hybrid DFT (HSE06) gives HgSiI2F6 (space group P-1, No. 2) a theoretical E_g of 2.90 eV.
hybrid DFT (HSE06) predicts that fluorite-type SrBr2 has a theoretical E_g of 5.32 eV.
r2SCAN+U gives NaFe4In5Mo6O32 (space group P1, No. 1) a theoretical E_g of 0.00 eV.
DFT (r2SCAN) predicts that LiTiVO4 (space group Cmcm, No. 63) has a theoretical E_g of 0.54 eV.
DFT (r2SCAN) predicts that Nb7Ge (space group Pm-3, No. 200) has a theoretical E_g of 0.00 eV.
HSE06+D3 predicts that Ti8OsCu2Te (space group C2/m) has a theoretical E_g of 0.00 eV.
DFT (r2SCAN) predicts that MnNi6Be3Si2 (space group P4/mmm, No. 123) has a theoretical E_g of 0.00 eV.
r2SCAN+rVV10 gives MoNi3As3 (space group C2/m, No. 12) a theoretical E_g of 0.00 eV.